Calculated properties

r2SCAN+rVV10 gives CoFeO3 in R-3 a formation energy of -1.5 eV per atom.
r²SCAN predicts that AlNbTc2 in Fm-3m has a bulk modulus of 230 GPa.